Computed values

compound & case & theory & remark & S 2p3/2 core ionization energy (relative to the vacuum level of the surface with no adsorbate, calibrated using one experimental peak) [eV] \\
\hline
hydroxylated monoclinic HfO2(-111), with 2.3 terminal OH and 2.3 bridging OH per nm² & S atom (bonded to O and Hf of the surface) of adsorbed atomic S, coverage 0.76 per nm² & PBEsol ΔSCF on r2SCAN+rVV10 geometries & its lab check passed, but had no case like this; a bond of the surface opens & 167.56 \\